MgRhIn4 (space group I4/mcm) was studied in r2SCAN, where its modulus of elasticity in shear equals 20 GPa and its tensile modulus equals 55 GPa.